Calculated properties

Crystal & Symmetry & Case & Theory & Remark & Result \\
\hline
Ag6Cu & R-3m & (11-20) surface, 5.7 Å film & HSE & - & density of states within about 0.2 eV of the Fermi energy 0.274 states/eV per atom \\
Pd2LaSrAs2 & #164 & (11-20) face, film thickness 6.5 Å & r²SCAN & - & density of states within about 0.2 eV of the Fermi energy 0.822 states/eV per atom \\
Bi2PtNi & #164 & (11-20) face, film thickness 8.5 Å & HSE & - & density of states within about 0.2 eV of the Fermi energy 0.331 states/eV per atom \\
Ta4VGe3 & I4/mcm & (100) surface, 10.0 Å film & GGA-PBEsol & - & density of states within about 0.2 eV of the Fermi energy 0.770 states/eV per atom \\
Pd4La2P3 & #119 & (100) face, film thickness 4.2 Å & r²SCAN & - & density of states within about 0.2 eV of the Fermi energy 0.630 states/eV per atom \\
Co4Fe3 & - & (001)-cut slab, around 10 Å thick, {100} surface in the parent cubic setting & r²SCAN & - & density of states within about 0.2 eV of the Fermi energy 0.459 states/eV per atom; spin polarisation in the vicinity of the Fermi level -38.67 %; largest single-site spin moment (m_max) 2.991 Bohr magnetons \\
AuPtRh2Mg4 & #166 & (10-10) face, film thickness 5.1 Å & r2SCAN+SOC & - & density of states within about 0.2 eV of the Fermi energy 0.510 states/eV per atom \\
Fe7V6 & #166 & (10-11) face, film thickness 11.8 Å & r²SCAN & doubtful & density of states within about 0.2 eV of the Fermi energy 0.932 states/eV per atom; spin polarisation in the vicinity of the Fermi level -7.24 %; largest single-site spin moment (m_max) 3.161 Bohr magnetons \\
ordered CoGe0.2Si0.8 & #83 & - & HSE & - & density of states within about 0.2 eV of the Fermi energy 0.323 states/eV per atom \\
Fe2Co3Ni2 & C2/m & (100) surface, 3.8 Å film & GGA-PBEsol & - & density of states within about 0.2 eV of the Fermi energy 1.239 states/eV per atom; spin polarisation in the vicinity of the Fermi level -74.56 %; largest single-site spin moment (m_max) 2.972 Bohr magnetons \\
Ru2NbTi & #123 & (110) face, film thickness 6.5 Å & GAM & doubtful & density of states within about 0.2 eV of the Fermi energy 0.865 states/eV per atom \\
4H hexagonal Ag & - & - & MS-PBEl & - & density of states within about 0.2 eV of the Fermi energy 0.274 states/eV per atom; mean Fermi velocity ⟨vF⟩ 13.68 10⁵ m/s \\
Mo3V2Nb4 & #164 & (10-10) face, film thickness 3.9 Å & GGA-PBEsol & - & density of states within about 0.2 eV of the Fermi energy 1.540 states/eV per atom \\
WCo2Al & P4/mmm & (110) surface, 3.8 Å film & r2SCAN+rVV10 & - & density of states within about 0.2 eV of the Fermi energy 0.973 states/eV per atom \\
GaCoFeSi & #216 & (110) face, film thickness 5.9 Å & HSE & doubtful: the cells may be in different spin or electronic states, so their differences needn't come from the stated change & density of states within about 0.2 eV of the Fermi energy 0.419 states/eV per atom \\
AlGa2Mg3 & - & (010)-cut slab, ~7 Å thick ({001} of the parent tetragonal lattice), outermost Mg replaced by Ag & PBEsol+D3(BJ) & - & density of states within about 0.2 eV of the Fermi energy 0.466 states/eV per atom \\
NbZr2CN2 & #164 & - & r²SCAN & - & density of states within about 0.2 eV of the Fermi energy 0.303 states/eV per atom \\
Zr2TiAu & P4/mmm & (110) surface, 4.4 Å film & GGA-PBEsol & - & density of states within about 0.2 eV of the Fermi energy 1.485 states/eV per atom \\
Al2AgMgSr & #44 & (010) face, film thickness 4.5 Å & AM05 & - & density of states within about 0.2 eV of the Fermi energy 0.563 states/eV per atom \\
ordered Si1.5Ge0.5C & #8 & - & r²SCAN & - & density of states within about 0.2 eV of the Fermi energy 0.165 states/eV per atom \\
Mg2Zn2Al & P4/mbm & (100) surface, 13.2 Å film & r²SCAN & - & density of states within about 0.2 eV of the Fermi energy 0.401 states/eV per atom \\
Al2NiSr & #166 & (11-20) face, film thickness 10.4 Å & GGA-PBEsol & doubtful & density of states within about 0.2 eV of the Fermi energy 0.811 states/eV per atom \\
Sc2Y2La & #127 & (100) face, film thickness 9.1 Å & r²SCAN & - & density of states within about 0.2 eV of the Fermi energy 1.713 states/eV per atom \\
Ni4Pt5 & - & (001)-cut slab, around 8 Å thick, {210} surface in the parent cubic setting, substitutional Cu on the outermost Ni sites & GGA-PBEsol & - & density of states within about 0.2 eV of the Fermi energy 1.438 states/eV per atom; spin polarisation in the vicinity of the Fermi level -27.67 %; largest single-site spin moment (m_max) 0.620 Bohr magnetons \\
Zr2Mn2CGe2 & #139 & - & r²SCAN & - & density of states within about 0.2 eV of the Fermi energy 0.430 states/eV per atom; spin polarisation in the vicinity of the Fermi level -8.78 %; largest single-site spin moment (m_max) 3.036 Bohr magnetons \\
Cu8Co & #139 & (001) face, film thickness 5.3 Å & r²SCAN & doubtful & density of states within about 0.2 eV of the Fermi energy 0.455 states/eV per atom \\
NbZr4N4 & #87 & (100) face, film thickness 3.5 Å & vdW-DF3-opt1 & - & density of states within about 0.2 eV of the Fermi energy 0.880 states/eV per atom \\
AlGaPt2Sr & #119 & (100) face, film thickness 8.4 Å & GGA-PBEsol & - & density of states within about 0.2 eV of the Fermi energy 0.482 states/eV per atom \\
CuRh3 & #187 & (11-20) face, film thickness 8.0 Å & r2SCAN-L & - & density of states within about 0.2 eV of the Fermi energy 1.435 states/eV per atom \\
Al2La2Se & #166 & (10-11) face, film thickness 14.9 Å & GGA-PBEsol & - & density of states within about 0.2 eV of the Fermi energy 0.486 states/eV per atom \\
RuLa5Te4 & #87 & (001) face, film thickness 9.6 Å & r²SCAN & - & density of states within about 0.2 eV of the Fermi energy 0.653 states/eV per atom \\
VPd3Cu2 & - & (101) film, about 13 Å thick ({301} on the underlying tetragonal axes) & mBEEF & - & density of states within about 0.2 eV of the Fermi energy 0.694 states/eV per atom \\